Simulation summary

the gas-phase ion-pair formation e⁻ + Sb(OMe) → Sb⁻ + OCH3⁺ (rearranged) + e⁻ by PBE0-D3(BJ)//ωB97X-D3(BJ) (remark: not checked against measurements) => 0 K thermochemical threshold energy 8.69 eV
Al3Sc [Pm-3m], L12 structure, in tension along [111], other stresses relaxed by r²SCAN (remark: not checked against measurements) => ε_eng at peak tensile stress 20 %
diamond cubic Si [Fd-3m], interstitial N, charge 0, spin 1/2, about Cs symmetry by PBEsol on HSE06 geometries => sum of N atomic spin populations 0.01 electrons, sum of Si atomic spin populations 0.99 electrons
free-standing (011) slab of monoclinic (P21/c) HfO₂ with 8 cation layers, with 3 × (O replaced by 2 F) on each face per 37 Å² cell by r2SCAN+rVV10 (remark: not checked against measurements) => mean d(M–O_3c) at the surface 2.07 Å, average Bader charge of surface O_3c -1.28 e
the reaction SiHF2* → SiF2* + H* on Ni-terminated δ-Ni2Si(100) (axes b < a < c) by optB88-vdW//rev-vdW-DF2 (remark: not checked against measurements) => energy of reaction with all species adsorbed separately 0.34 eV
MoO₂I adsorbed on O-precovered Mo(110) with 6.2 O atoms per nm², 1.12 nm² cell by r2SCAN+rVV10//rev-vdW-DF2 (remark: the same calculation in rev-vdW-DF2 missed its lab check on clean surfaces; the layer rearranges into a higher form than its reference, and a lower one may exist; a bond is so stretched that an adsorbate may be little more than its pieces; an adsorbed state may be short-lived) => adsorption energy relative to that on the clean surface (positive = destabilized) 1.75 eV
amorphous SiO₂ with 4.1 OH/nm², reaction O-H* + GeCl4 → O-GeCl3* + HCl, 1.45 nm² cell, gas at 10 Pa by transition-state theory on optB88-vdW//r2SCAN+rVV10 (remark: r2SCAN+rVV10 missed its lab check on sticking probabilities; a higher saddle may lie on the way; one patch of a glass that a learned potential made; the slab has a lower form) => log k_b (base 10, backward reaction, s⁻¹) at 250 °C 5.7, log10 of the reactive sticking probability at 250 °C -7.8
gold (Au) [Fm3̄m], hop of a host Au atom into an adjacent Au vacancy, 2.92 Å jump with fractional vector 0, 0.5, 0.5 by LAK + a wind-force scattering model (remark: the same calculation in r2SCAN missed its lab check) => K (= Z*_w·ρ, j ∥ jump direction, negative along the electron flow) -93 μΩ·cm